Compound  Symmetry  System  Theory  Remark  Result
gaseous Mg(SiMe3)2  -  name: bis(trimethylsilyl)magnesium  B2GP-PLYP-D3(BJ)//ωB97X-D3(BJ)  not checked against measurements  vertical ionization energy 7.09 eV; adiabatic ionization energy 6.54 eV; adiabatic electron affinity 0.46 eV; anion vertical detachment energy 1.08 eV
gaseous InCl2(PH3)  -  name: dichloro(phosphine)indium  binary-encounter-Bethe (BEB) theory on Hartree-Fock orbitals with an ωB97M-V threshold  this method missed its lab check  peak total electron-impact ionization cross section 14.8 Å²
gaseous CoF(CO)  -  name: carbonylfluorocobalt  G0W0@ωB97X-D3(BJ)//ωB97X-D3(BJ)  not checked against measurements  binding energy of occupied level 7 (counted from the highest, with levels of like energy grouped) 12.9 eV; binding energy of occupied level 8 (counted from the highest, with levels of like energy grouped) 13.3 eV; binding energy of occupied level 9 (counted from the highest, with levels of like energy grouped) 13.5 eV; binding energy of occupied level 10 (counted from the highest, with levels of like energy grouped) 16.8 eV; binding energy of occupied level 11 (counted from the highest, with levels of like energy grouped) 16.9 eV; binding energy of occupied level 12 (counted from the highest, with levels of like energy grouped) 17.0 eV
SiH(NMe2)3 adsorbed on fluorinated bixbyite In2O3(111), with 3.4 bridging F per nm²  -  coverage 0.56 per nm², reacted: split into SiC6H18N3F (with F from the surface, unbound) and H (on O), 1 Si-H bond opened  r2SCAN+rVV10  not checked against measurements; electrons probably enter the slab's conduction band, so it's sensitive to the cell and method; other products may be lower  reactive adsorption energy from the gas (negative if exothermic) -2.09 eV
6 Rh atoms clustered on an α-cristobalite SiO₂(101) surface having 4.9 single surface hydroxyls (one OH per Si) per nm²  -  lowest-lying isomer found, unreacted with the support  HSE06+D3(BJ)//r2SCAN+rVV10  the same calculation in r2SCAN+rVV10 missed its lab check; may include a change of the surface itself; the intact adatom is only metastable  binding energy per atom against isolated adatoms (positive if bound) 1.61 eV
insertion reaction CrO₂Cl₂ + SiF₂ → CrO₂(SiClF₂)Cl in the gas phase  -  -  ωB97X-D3(BJ)  -  activation entropy at 298 K and 1 bar (from separated reactants, singlet path) -153.5 J/(mol K); zero-point contribution to the activation enthalpy (from separated reactants, singlet path) 2.5 kJ/mol
HfO2  Pca21  Mg on Hf's site next to interstitial H, charge -1, C1 symmetry, local vibrational mode: the highest of 2, mainly a stretch of O-H  DFT-r2SCAN  -  anharmonic fundamental wavenumber (along this mode alone) 3478 cm-1; anharmonic first-overtone wavenumber 6782 cm-1; anharmonic fundamental wavenumber (with D in place of H) 2562 cm-1; anharmonic H/D wavenumber ratio 1.357; anharmonic change of the wavenumber (from the harmonic one) -4.6 %
4H-SiC:Ti (P63mc, 1.56% of Si sites, [Ti] = 7.6×10²⁰ cm⁻³)  -  periodically repeated neutral dopants, k site coordinated by 4 C, r2SCAN lattice constants of the pristine host, site symmetry 3m, no SOC  TASK on r2SCAN geometries  the same calculation in HSE06 missed its lab check; another form is close in energy, and other methods may prefer it  calculated change in the band gap on doping (between the host-like band edges) -0.010 eV